Simulation summary

Formula & Space group & Functional & Remark & Total magnetic moment per atom [μB/atom] \\
\hline
FeMnSr$_{3}$O$_{6}$ & Cmcm, no. 63 & r²SCAN+U & - & 0.0 \\
gallia & Ia$\bar{3}$, no. 206 & r²SCAN+U & - & 0.0 \\
Al$_{2}$TaHf & I4/mmm, no. 139 & r2SCAN meta-GGA & - & 0.0 \\
Rb3Ga2AlTe6 & C2/c & r²SCAN+rVV10 & - & 0.0 \\
RuHf$_{11}$N$_{16}$ & P2, no. 3 & r²SCANh & - & 0.0 \\
ScNb3O6 & R-3 & r2SCAN meta-GGA & - & 0.0 \\
InHg$_{2}$NaS$_{4}$ & I$\bar{4}$, no. 82 & r²SCAN+rVV10 & - & 0.0 \\
Ti$_{4}$RaO$_{3}$N$_{3}$ & I4/mmm, no. 139 & r2SCAN meta-GGA & - & 0.0 \\
In$_{3}$CdGeN$_{5}$ & C222$_{1}$, no. 20 & r2SCAN meta-GGA & - & 0.0 \\
Ta$_{4}$AgS$_{8}$ & P3m1, no. 156 & r2SCAN meta-GGA & the magnetic order is undecided & 0.0 \\
Nb$_{5}$Cs$_{2}$O$_{8}$ & P4/mmm, no. 123 & r2SCAN meta-GGA & - & 0.0 \\
Al$_{2}$CuLiSe$_{2}$S$_{2}$ & C2, no. 5 & HSE06 hybrid DFT & - & 0.0 \\
In3GaO6 & R-3 & HSE06 hybrid DFT & - & 0.0 \\
ReMoCsO$_{7}$ & Cc, no. 9 & r²SCAN+U+rVV10 & - & 0.0 \\
plutonyl(VI) sulfate & P2$_{1}$/c, no. 14 & r²SCAN+rVV10 & the magnetic order is undecided & 0.2 \\
GaNaSi$_{2}$N$_{4}$ & I$\bar{4}$, no. 82 & HSE06 hybrid DFT & - & 0.0 \\
rutile GeO2 & P42/mnm & r²SCAN0 & - & 0.0 \\
calcium metaantimonate & P6$_{3}$/mcm, no. 193 & r2SCAN meta-GGA & - & 0.0 \\
KSc(CO3)2 & R-3c & r2SCAN meta-GGA & - & 0.0 \\
BiLi$_{2}$Cs & P$\bar{3}$m1, no. 164 & r²SCAN+rVV10 & - & 0.0 \\
ThCr2Si2-type Co2Si2Sm & - & r2SCAN meta-GGA & 4f moments left out & 0.0 \\
Mo$_{2}$NbO$_{8}$ & C2/m, no. 12 & r²SCAN+rVV10 & the magnetic order is undecided & 0.0 \\
WGa31Sn8Sb16Te8 & Cm & r²SCAN+rVV10 & the magnetic order is undecided & 0.0 \\
Pd3Cu2Au10 & Cm & r2SCAN meta-GGA & - & 0.0 \\